{"formula": "the gas-phase dissociative ionization e⁻ + MoMe5 → MoMe4 + CH3⁺ + 2 e⁻", "xc": "r2SCAN-D4//ωB97X-D3(BJ)", "remark": "not checked against measurements", "thermochemical threshold energy at 0 K [eV]": 11.30}
{"formula": "one platinum atom on an unsupported 1T-phase PtSe2 monolayer with one selenium vacancy on the upper side", "xc": "r2SCAN+rVV10", "remark": "not checked against measurements", "barrier to pass through the sheet from where it lands (from above) [eV]": 2.93, "barrier to pass through the sheet from where it lands (from below) [eV]": 0.70}
{"formula": "polar Pca2₁ orthorhombic HfO2", "case": "(011)-oriented layer strained biaxially by +2%, whole-crystal polarization flip by way of the tetragonal polymorph", "xc": "r2SCAN+rVV10", "remark": "the tetragonal structure is distorted", "mean travel of the anions relative to the cations [Å]": 0.533, "effective charge of an anion over its travel [e]": -1.91}
{"formula": "4H-SiC", "sg": "P63mc", "case": "B on the Si site (BSi), 4H structure, charge state -1, at the silicon site coordinated by 4 carbon atoms at 1.89 to 1.90 Å", "xc": "DFT (r2SCAN)", "remark": "such values missed their lab check; the frozen core may make Si's shifts 10 to 20% too large", "initial-state Si 2p binding-energy shift from the perfect crystal (mean over 12 atoms 3.0 Å from the defect's centre) [eV]": -0.48}
{"formula": "detachment of CH3C(O)CHC(CH2)O from the Pt adatom of Pt(CH3C(O)CHC(CH2)O)* on Pt(111), with CH3C(O)CHC(CH2)O remaining on the surface", "xc": "RPBE//rev-vdW-DF2", "remark": "this method puts whole depositions too far uphill", "reaction energy (each species adsorbed separately) [eV]": 0.55}
{"formula": "amorphous InGaZnO4 generated with a cooling rate of 270 K/ps", "case": "O atom (bonded to 3 In and 1 Zn; 2.57 Å from the defect) at interstitial H (charge -1; as H on metal; nearest metals Ga at 1.5 Å, Zn at 2.5 Å, In at 2.6 Å, Zn at 2.9 Å and In at 3.3 Å)", "xc": "HSE06 on r2SCAN geometries", "remark": "such values missed their lab check; a learned potential made the glass; usually not the lowest form at this charge; the sign means little, as η is near 1", "quadrupole coupling C_Q of ¹⁷O [MHz]": -2.88}
{"formula": "α-Al2O3", "case": "Ru on the Al site (RuAl), spin state with total moment 2 μB for defect charge -3 and 1 μB for defect charge -4, metastable form of the defect at charge -3", "xc": "HISS", "remark": "one charge is never the lowest (negative U); a lower electronic state was found; an unsure charge correction; such values missed their lab check", "vertical photoionization energy (electron release from charge -4) [eV]": 3.85, "vertical emission energy if radiative (hole capture at charge -4) [eV]": 5.59}
{"formula": "gas-phase dissociative electron attachment e⁻ + Htriaz → (CH3)2CHNHNNC(CH3)2⁻ + H", "case": "parent molecule: 1,3-diisopropyltriazene", "xc": "PBE0-D3(BJ)//ωB97X-D3(BJ)", "remark": "not checked against measurements", "thermochemical threshold energy at 0 K [eV]": 2.65}
{"formula": "amorphous In-Ga-Zn oxide (In:Ga:Zn = 1:3:6)", "case": "Zn atom (bonded to 4 O; to 3 O without the defect; 3.42 Å from the defect) at an O vacancy (charge +2; the missing O was bonded to 1 Ga and 3 Zn; nearest metals Ga at 2.1 Å, Zn at 2.4 Å, Zn at 2.4 Å, Zn at 2.6 Å and Zn at 2.9 Å)", "xc": "DFT (r2SCAN)", "remark": "not checked against measurements; a learned potential made the glass; includes a lasting rearrangement of the glass; without the cell's charged background, about 0.2 eV higher per unit of positive charge; with the core hole its sign may differ", "initial-state Zn 1s binding-energy shift (relative to its element's mean in the defect-free film) [eV]": 0.35, "initial-state Zn 1s binding-energy shift (relative to the same atom without the defect) [eV]": 0.07}
{"formula": "gas-phase dipolar dissociation e⁻ + RuBr2(CO) → RuBr2⁻ + CO⁺ + e⁻", "xc": "r2SCAN-D4//ωB97X-D3(BJ)", "remark": "not checked against measurements", "thermochemical threshold energy at 0 K [eV]": 13.05}
{"formula": "amorphous SiO2 with a methylated surface, used as a model of SiOCH, having 2.8 Si-CH3 and 1.4 OH per square nanometer", "case": "reaction O-H* + Ru(EtCp)(dmpd) → O-Ru(EtCp)* + Hdmpd (Ru(EtCp)(dmpd) = (2,4-dimethylpentadienyl)(ethylcyclopentadienyl)ruthenium), supercell area 1.45 nm², p_gas = 10 Pa", "xc": "transition-state theory on optB88-vdW//r2SCAN+rVV10", "remark": "r2SCAN+rVV10 missed its lab check on sticking probabilities; one patch of a glass that a learned potential made; the saddle may be that of another motion; the slab may have a lower form", "Arrhenius activation energy of the reaction from the adsorbed state (250 °C) [eV]": 1.25, "log10 of the rate constant of the reaction from the adsorbed state in s⁻¹ (250 °C)": 0.9, "log10 of the reverse rate constant in s⁻¹ (250 °C)": 3.9, "log10 of the forward rate per site in s⁻¹, ignoring the reverse reaction (250 °C)": -2.9}
{"formula": "Rh/Rh(111), single adatom at a B-type step with alternating Rh and Sn edge atoms", "xc": "RPBE", "remark": "the same calculation in r2SCAN+rVV10 missed its lab check on barriers; the adatom is metastable, as it's lower once it enters or rearranges the surface; the added element's arrangement is assumed", "hopping barrier on the upper terrace [eV]": 0.166, "hopping barrier along the step's foot [eV]": 0.569, "barrier for descending the step by exchange, from its upper edge [eV]": 0.092, "Ehrlich-Schwoebel barrier by exchange (descent saddle less terrace saddle) [eV]": 0.045}
{"formula": "vacancy-compensated Ba-doped Hf0.75Zr0.25O2 (monoclinic, P21/c) with 3.12% Ba on cation sites and 1.56% vacancies on O sites", "case": "unstressed, disorder represented by a single Hf23Zr8BaO63 quasirandom cell", "xc": "r2SCAN+rVV10", "remark": "not checked against measurements", "mean optical permittivity": 4.65}
{"formula": "H_i near the a-Al2O3/a-In3GaZn2O8 interface", "case": "distance to interface 1 = 5.8 Å, in a-Al2O3, CN(O) = 1 at q = +1, CN(Al) = 2 at q = -1", "xc": "hybrid DFT (HSE06)", "remark": "one site in one model; this method missed its lab check", "isotropic H-1 hyperfine coupling of the atom with the most spin (charge state 0) [MHz]": 1406.1}
{"formula": "clean TiN(100)", "case": "reaction Ru(tmm)(CO)3 → Ru(tmm)(CO)2* + CO* (Ru(tmm)(CO)3 = tricarbonyl(trimethylenemethane)ruthenium) at a full inhibitor layer of trimethoxy(propyl)silane (bound by Si(nPr)(OMe)3 → SiC5H13O2* + CH3O*; 1.7 per nm²), 1.78 nm² supercell", "xc": "r2SCAN+rVV10", "remark": "not checked against measurements", "reaction energy (from the separated reactants to the adsorbed products) [eV]": 0.22}
{"formula": "amorphous 3:1:1 indium-gallium-zinc oxide", "case": "Zn atom (bonded to 5 O; 2.81 Å from the defect) at interstitial H (charge +1; as a hydroxyl; nearest metals In at 2.4 Å, In at 2.8 Å, Zn at 2.8 Å, In at 2.8 Å and In at 2.9 Å)", "xc": "LAK on r2SCAN geometries", "remark": "such values missed their lab check; a learned potential made the glass", "quadrupole coupling C_Q of ⁶⁷Zn [MHz]": 26.0}
{"formula": "Zr3Al2", "sg": "P42/mnm", "case": "r2SCAN structure", "xc": "DFT-PBEsol", "mean Fermi velocity [×10⁵ m/s]": 2.33}
{"formula": "Ge3≡Ge• dangling bond near the Al2O3/Ge(001) interface", "case": "0.7 Å into the Ge from interface 1, the upper (001) face of Ge against Al2O3, total charge +1, reaction: Ge-H + H on an anion → bare Ge + H2", "xc": "HISS + transition-state theory with a kT/h prefactor", "remark": "one path at one site in one model; an end point may not be fully relaxed; the reactants have a lower arrangement; not checked against measurements", "log10 of the zero-point-corrected forward rate per second (at 125 °C)": -17.4, "log10 of the zero-point-corrected forward rate per second (at 400 °C)": -4.8}
{"formula": "isolated neutral Xe–Lu diatomic system", "case": "most stable electronic state found within the spin-unrestricted approach", "xc": "scalar-relativistic r2SCAN", "net number of unpaired spins (1.8 Å apart)": 1, "net number of unpaired spins (2 Å apart)": 1, "net number of unpaired spins (2.6 Å apart)": 1, "net number of unpaired spins (2.8 Å apart)": 1, "net number of unpaired spins (3 Å apart)": 1, "net number of unpaired spins (3.25 Å apart)": 1}
{"formula": "orthorhombic-phase Hf0.5Zr0.5O2 layer contacted on both sides by W(001), with oxygen added at 6.0 atoms nm⁻²", "case": "O atom (bonded to 1 W at 1.85 Å and 1 Hf at 1.95 Å with an angle of 127°; 2.7 Å from the defect's centre; 1.5 Å into the orthorhombic Hf0.5Zr0.5O2 from the electrode's outer plane that the polarization points away from) at F on O's site (1.9 Å into the orthorhombic Hf0.5Zr0.5O2 from the electrode's outer plane that the polarization points away from) in a stack", "xc": "PBEsol ΔSCF on r2SCAN geometries", "remark": "atoms' shifts narrowly missed their lab check; one small model of the interface; the stack has a lower, rebuilt form", "core-level O 1s binding-energy shift (relative to the same atom without the defect) [eV]": 0.22, "initial-state part of the O 1s shift (relative to the same atom without the defect) [eV]": 0.07, "final-state (screening) part of the O 1s shift (relative to the same atom without the defect) [eV]": 0.15}
{"formula": "isolated neutral Ga–Se diatomic system", "case": "lowest electronic state found, relative to the separated-atom limit", "xc": "scalar-relativistic r2SCAN", "remark": "not checked against measurements", "interaction energy (1.2 Å apart) [eV]": 42.03, "interaction energy (1.3 Å apart) [eV]": 25.89, "interaction energy (1.4 Å apart) [eV]": 15.25, "interaction energy (1.5 Å apart) [eV]": 8.184, "interaction energy (1.6 Å apart) [eV]": 3.517, "interaction energy (1.8 Å apart) [eV]": -1.406}
{"formula": "isolated neutral P–Sc diatomic system", "case": "collision: head-on, energy: CM frame, electronic state: lowest found", "xc": "scalar-relativistic r2SCAN", "remark": "not checked against measurements", "distance of closest approach (at 1000 eV) [Å]": 0.4438, "distance of closest approach (at 3000 eV) [Å]": 0.2878}
{"formula": "the gas-phase ion-pair formation e⁻ + SiMe3(NEt2) → SiMe3⁻ + NEt2⁺ (rearranged) + e⁻", "xc": "r2SCAN-D4//ωB97X-D3(BJ)", "remark": "not checked against measurements", "thermochemical threshold energy at 0 K [eV]": 8.23}
{"formula": "SrRh2Ge2", "sg": "I4/mmm", "case": "r2SCAN structure", "xc": "r2SCAN + Boltzmann transport with a constant mean free path", "remark": "this method missed its lab check; the mean Hall coefficient's sign depends on the scattering that is assumed; the bands' parts of the mean Hall coefficient nearly cancel, so unequal scattering could change even its sign", "ordinary weak-field Hall coefficient at 295 K (negative if electron-like) (field along a) [×10⁻¹⁰ m³/C]": 2.95, "ordinary weak-field Hall coefficient at 295 K (negative if electron-like) (field along c) [×10⁻¹⁰ m³/C]": -10.0, "ordinary weak-field Hall coefficient at 295 K (negative if electron-like) (averaged over directions) [×10⁻¹⁰ m³/C]": -1.38}